First-principles data

formula  symmetry  functional  piezoelectric coefficient e33 along the direction of its maximum [C/m2]  piezoelectric charge coefficient d33 along the direction of its maximum [pC/N]  maximum piezoelectric voltage constant g33 [mV m/N]  highest piezoelectric charge constant in shear [pC/N]  hydrostatic piezoelectric charge coefficient [pC/N]  largest squared coupling factor of the longitudinal thickness mode [%]
BiCu₂SbS₄  Pmn2₁, orthorhombic  r2SCAN+D4  0.42  7.1  24.7  17.5  1.1  0.6